Calculated properties

ScZn12 [I4/mmm] by RPBE//rev-vdW-DF2 (remark: not checked against measurements) => formation enthalpy at 298 K including harmonic vibrational contributions -0.123 eV/atom
solid Al(thf)Cl3, molecular crystal, space group P21, hypothetical packing copied from the Ga analogue by rev-vdW-DF2 (remark: this method missed its lab check on differences between like compounds; this functional's sublimation energies depend on the pseudopotentials) => energy of sublimation in the static-lattice approximation 105.0 kJ/mol, solid-to-gas enthalpy change at 298 K 100.4 kJ/mol, energy required to separate the crystal into isolated molecules frozen at their crystal geometry 114.4 kJ/mol, conformational energy change from the in-crystal to the relaxed gas-phase geometry -9.4 kJ/mol
gas-phase reaction [GaH2(SMe)]2 → 2 GaH2(SMe) by a collision-limit estimate on CCSD(T)//PBE0-D3(BJ) (remark: not checked against measurements) => upper-bound log10 k(p→∞) at 200 °C, with k in s⁻¹ 3.1, upper-bound log10 k(p→∞) at 300 °C, with k in s⁻¹ 5.8, upper-bound log10 k(p→∞) at 400 °C, with k in s⁻¹ 7.8
amorphous indium gallium zinc oxide with an atomic ratio of In:Ga:Zn = 1:3:6, O atom (bonded to 2 In and 2 Zn; to 2 In and 1 Zn without the defect; 3.08 Å from the defect) at interstitial H (charge +1; as a hydroxyl; nearest metals Zn at 2.5 Å, In at 2.5 Å, Zn at 2.8 Å, In at 2.8 Å and Zn at 2.8 Å) by r2SCAN meta-GGA (remark: not checked against measurements; a learned potential made the glass; without the cell's charged background, about 0.2 eV higher per unit of positive charge; with the core hole its sign may differ) => initial-state oxygen 1s core-electron binding energy minus its mean value in the film without defects -0.21 eV, ΔEB(O 1s, initial state) with respect to the same site in the defect-free cell 0.16 eV
Mo(110), with half a layer of O in threefold hollows (2×1), O atom (in CO; bonded to C) of reacted tricarbonyl(2,3-dimethylbutadiene)ruthenium (split into C8H10O2Ru (on Mo and O) and CO (on Mo)), coverage 0.89 per nm² by r2SCAN on r2SCAN+rVV10 geometries (remark: other products may be lower) => ground-state Bader charge of O -1.14 e, Bader charge of O with the core hole (hole charge included) -0.75 e, ΔN_Bader of the adsorbate (core-hole state minus ground state, overestimates charge transfer) 0.98
amorphous indium gallium zinc oxide with an atomic ratio of In:Ga:Zn = 1:2:1, O atom (bonded to 3 Ga and 1 Zn; 3.22 Å from the defect) at interstitial H (charge -1; as a hydroxyl; nearest metals Ga at 2.5 Å, Ga at 2.6 Å, Ga at 2.6 Å, Ga at 2.6 Å and In at 2.6 Å) by LAK on r2SCAN geometries (remark: such values missed their lab check; a learned potential made the glass; metals trap two of the electrons, and in HSE06 such forms are almost never as stable as charge +1) => C_Q (e²qQ/h) of ¹⁷O 2.53 MHz
anatase TiO2 [I41/amd], vanadium (V, which isn't a vacancy) on Ti's site by HSE06 hybrid DFT (remark: less sure for a partly filled d or f shell; the host's gap is unsure; this method missed its lab check) => (0/+) thermodynamic transition level above the valence band edge 2.09 eV, (0/+) thermodynamic transition level below the conduction band edge 1.59 eV, (-/0) thermodynamic transition level above the valence band edge 2.88 eV, (-/0) thermodynamic transition level below the conduction band edge 0.80 eV
amorphous Ga2O3, O atom (bonded to 3 Ga; 3.45 Å from the defect) (the higher in coupling of 2 such) at an O vacancy holding one H (charge -1; as H on metal; the missing O was bonded to 4 Ga; nearest metals Ga at 1.2 Å, Ga at 1.5 Å, Ga at 3.2 Å, Ga at 3.4 Å and Ga at 3.4 Å) by HSE06 on r2SCAN geometries (remark: such values missed their lab check; a learned potential made the glass; metals trap two of the electrons, and in HSE06 such forms are almost never as stable as charge +1) => C_Q (e²qQ/h) of ¹⁷O 5.08 MHz
indium phosphide [F-43m], magnesium on an indium site at an antiphase domain boundary lying on (110), after sliding sideways from the ideal structure, charge -1 by r2SCAN meta-GGA => Q_Bader(Mg), site nearest the fault plane 1.58 e, shortest interatomic distance from Mg at the site adjacent to the fault plane (closest site) 2.497 Å, Bader charge of Mg far from the fault 1.62 e, Mg nearest-neighbour distance far from the fault plane 2.525 Å
RuAl [Pm-3m], free-standing 2.95 nm thick (110) film, 14 atomic layers, with 7.9 O atoms/nm² adsorbed in an ordered layer on the top face by r2SCAN meta-GGA (remark: magnetic here, unlike the bulk, perhaps spuriously; functionals differ widely on its moments) => density of states at the Fermi energy per conductor atom 0.756 states/(eV atom)
HfO2:Sr (Pca2₁, 3.12% cation-site substitution, 1.56% of O sites vacant for charge balance), stress-free, one quasi-random Hf31SrO63 cell by r2SCAN+rVV10 (remark: not checked against measurements) => one third of the trace of the optical dielectric tensor 4.68
low-density amorphous InGaZnO4 (5.24 g/cm³), O atom (neighbours Zn at 1.81 Å (which has 3 O), Ga at 1.84 Å (4 O), In at 2.07 Å (4 O); 2.31 Å from the defect) at an O vacancy (charge +2; the missing O was bonded to 2 In and 2 Zn; nearest metals In at 2.4 Å, Zn at 2.4 Å, Zn at 2.5 Å, In at 2.7 Å and Ga at 3.4 Å) by HSE06 ΔSCF on r2SCAN geometries (remark: not checked against measurements; a learned potential made the glass; without the cell's charged background, about 0.2 eV higher per unit of positive charge) => oxygen 1s core-level binding energy minus its mean value in the film without defects 0.95 eV
normal-density amorphous SiO2 generated by bond switching, one CO2 molecule, at one cell's lowest site, centred 3.04 Å from the nearest atom of the undisturbed glass, closest contact C to O 3.04 Å, at rest by r2SCAN+rVV10 (remark: the glass is a bond-switching model) => sum of the net Bader charges of the molecule's atoms -0.02 e, max. bond length (molecule) 1.171 Å, maximum atomic displacement of the glass 0.07 Å, E_strain (glass) 0.01 eV
V_O–2F complex near the a-Al2O3/bixbyite In2O3(001) interface, 5.2 Å into the amorphous Al2O3 from interface 1 by HISS (remark: one site in one model; a nearby site is lower; a lower state of another sort isn't counted; a lower structure may be missing; not checked against measurements) => energy of the passivation reaction (products minus reactants), with the atomic chemical potential set by F2 molecules and EF at the centre of the gap of bixbyite In2O3 -6.77 eV, passivation reaction energy (negative if exothermic) from 2 HF, releasing H2 (Fermi level at mid-gap of bixbyite In2O3) -0.69 eV
CH3CNCH3* dissociation to CH3NCCH2* + H* on the Al3Sc(111) surface exposing both Al and Sc by optB88-vdW//rev-vdW-DF2 (remark: the same calculation in rev-vdW-DF2 missed its lab check) => activation energy from the adsorbed reactant 0.84 eV
bixbyite In2O3 [Ia-3], Ta on In's site, on the 24d site with 6 O neighbours at a mean 2.19 Å by r2SCAN with HSE06 band edges + a hydrogenic model with r2SCAN's band mass (remark: spin-orbit coupling matters here, and is left out; less sure for a partly filled d or f shell; the host's gap may be too narrow) => (+/2+) thermodynamic transition level above the valence band edge 2.50 eV, (+/2+) thermodynamic transition level below the conduction band edge 0.10 eV, (0/+) thermodynamic transition level above the valence band edge 2.58 eV, (0/+) thermodynamic transition level below the conduction band edge 0.03 eV